Computed values

Within r²SCAN+rVV10, the band of the rock of CH3 bonded to C (mixed with the rock of CH3 bonded to N; the highest in wavenumber of 3 such; 4 modes per cell) at the reacting site after the step O-H* + Hf(NEtMe)4 → O-Hf(NEtMe)3* + HNEtMe on (101)-oriented alpha-cristobalite SiO2 with 4.9 Q3 Si-OH surface sites per nm² (1.6 nm² surface cell) (remark: the product may have lower forms) is found to have a participation of the named motion in the band of 36 %.
Within r²SCAN, C on the As site neighboring Sn on the Ga site (C_As–Sn_Ga) in zinc blende GaAs (q = 0) is found to have a Ga Bader charge (mean of 3 atoms, 2.6 Å from defect centre) of 0.81 e, an As Bader charge (mean of 3 atoms, 3.3 Å from defect centre) of -0.68 e, an As Bader charge (mean of 5 atoms, 4.0 Å from defect centre) of -0.68 e, an As Bader charge (mean of 3 atoms, 4.8 Å from defect centre) of -0.67 e, a Ga Bader charge (mean of 3 atoms, 5.3 Å from defect centre) of 0.67 e and a Ga Bader charge (mean of 2 atoms, 5.6 Å from defect centre) of 0.66 e.
Ba on Hf's site next to interstitial H in monoclinic HfO2 (P21/c) (charge 0, spin 1/2, about C1 symmetry, nucleus: Hf with 7 O at 2.00 to 2.77 Å, 2.77 Å from the atom with the most spin) was studied in PBEsol on HSE06 geometries (remark: this charge is never the stable one; the isotropic part lacks core polarization), where its ¹⁷⁷Hf Fermi contact hyperfine interaction equals -11.7 MHz and its ¹⁷⁷Hf anisotropic hyperfine parameter b (A∥ = a + 2b) equals 0.04 MHz.
An ordered monolayer of the amine C12H27N (R-NH2 → RNH2*, R = dodecyl) on bare CoSi2(111), ending in a Si-Co-Si trilayer (3.28 molecules per nm², 2 per cell) was studied in BEEF-vdW on rev-vdW-DF2 geometries (remark: this kind of calculation missed its lab check; such changes were mostly too negative), where its Φ_coated − Φ_uncoated equals -2.81 eV.
Within r²SCAN, NiSi2 (Fm-3m) (CaF2-type, under uniaxial tensile stress along [111]) (remark: past the first instability in r2SCAN) is found to have a min. phonon freq. (27.5% tensile strain, small-supercell q-points, excl. Γ acoustic modes, imaginary if < 0) of -0.64 THz.
Within r²SCAN, an ordered alloy with Bi substituting for 1 of 16 Si atoms in Si (Fd-3m) (F-43m Si15Bi simulation cell, zero net charge) (remark: good to about 1 Å³) is found to have a solute-induced change in volume ΔV per atom of bismuth, referenced to the pure matrix of 14.5 Å³.
Within r²SCAN with HSE06 band edges, Rh on the Hf site (Rh_Hf) in ordered Hf0.5Zr0.5O2 (P-1) (chemically ordered alloy) (remark: less sure for a partly filled d or f shell; the host's gap may be too narrow) is found to have a (2+/+) defect level above the top of the valence band of 0.62 eV, a (2+/+) defect level below the bottom of the conduction band of 4.76 eV, a (+/0) defect level above the top of the valence band of 1.23 eV, a (+/0) defect level below the bottom of the conduction band of 4.15 eV, a (0/-) defect level above the top of the valence band of 1.97 eV and a (0/-) defect level below the bottom of the conduction band of 3.41 eV.
Within BEEF-vdW on rev-vdW-DF2 geometries, an ordered monolayer of the phosphonic acid C12H27O3P (R-PO(OH)2 → RPO3H* + H*, R = dodecyl, H* on a surface anion) on bare wurtzite ZnO(10-10) (remark: this kind of calculation missed its lab check; at one density or more, a proton has passed between the heads, so the equation gives their average form) is found to have a grafting density giving the lowest per-molecule energy (of 2.39, 2.98 and 3.98) of 2.98 molecules/nm².
Within RPBE//r²SCAN+rVV10, the removal of one surface atom as SiF4(g) on 4H-SiC(000-1)–H (one H per topmost C) after F substitution at 9.2 sites per nm² (0.98 nm² supercell) (remark: not checked against measurements; a rebuilt layer, which a real surface needn't reach; an upper bound; its electronic state is in doubt; on the hexagonally stacked one of this polytype's two terraces; this coverage is unstable against its neighbours, or a lower structure was missed) is found to have a removal energy at the easiest site found, with any ligands taken from the surface of 7.30 eV.
Os dissolved in RuAl (Pm-3m) (Δμ_i ≤ 0 and vacancy E_f ≥ 0 as the only bounds on the rich limits, no limits from other compounds) was studied in optB86b-vdW on r²SCAN geometries (remark: the same calculation in r2SCAN missed its lab check), where its equilibrium activation energy for diffusion by the Ru vacancy mechanism, relative to its most stable site (Ru-rich limit) equals 4.16 eV and its Q (V_Ru mechanism, equilibrium, Al-rich, from the most stable site) equals 2.91 eV.
Au on the Ga site (Au_Ga) in GaSb-I was studied in r²SCAN+rVV10, where its net atomic charge of Au from Bader analysis, defect charge state -1 equals -0.64 e and its net atomic charge of Au from Bader analysis, defect charge state -2 equals -0.68 e.
Within r²SCAN, Os on the Zr site (Os_Zr) in ZrSi2 (Cmcm) (Δμ_i ≤ 0 and vacancy E_f ≥ 0 as the only bounds on the rich limits, no limits from other compounds) (remark: not checked against measurements) is found to have a heat of solution of bulk osmium at the Zr-rich limit of 2.94 eV and a heat of solution of bulk osmium at the Si-rich limit of 1.36 eV.
gaseous NiH(dmamp) (name: (1-dimethylamino-2-methyl-2-propoxo)hydridonickel) was studied in ωB97M-V without VV10//ωB97X-D3(BJ), where its net dipole moment equals 4.47 D.
Within r²SCAN on HSE06 geometries, Se at a substitutional site (Se_C) in cubic diamond (C) (charge +1, spin 1/2, about Cs symmetry, nucleus: C with 3 C at 1.52 to 1.53 Å and 1 Se at 1.84 Å, 1.84 Å from the atom with the most spin) (remark: in a test radical the isotropic part was over 25% off the all-electron value) is found to have an isotropic ¹³C hyperfine coupling constant of 69.8 MHz and an anisotropic ¹³C HFC A_aniso (A∥ = A_iso + 2A_aniso) of 2.59 MHz.
the reaction cyclo[C(CH2CH3)(SiI)CHCHCHCH]* → cyclo[C(CH2CH3)(Si)CHCHCHCH]* + I* on Ni/Si-terminated NiSi(010) (axes b < a < c) was studied in harmonic transition-state theory on rev-vdW-DF2 (remark: this method missed its lab check on barriers; the saddle has no imaginary mode on a rigid slab), where its log10 k_fwd (s⁻¹) at 200 °C equals 12.2, its log10 k_fwd (s⁻¹) at 300 °C equals 12.2, its log10 k_fwd (s⁻¹) at 400 °C equals 12.2 and its 300 °C reverse rate constant per site at unit coverages, log10(k/s⁻¹) equals 11.1.
C-substituted o-ZrO2 (Pca2₁, polar) with C on 3.12% of anion sites and compensating vacancies on 3.12% of O sites (unstrained Zr32C2O60 supercell) was studied in r²SCAN+rVV10 (remark: not checked against measurements), where its B_VRH equals 214 GPa and its isotropic aggregate shear modulus, (G_V + G_R)/2 equals 97 GPa.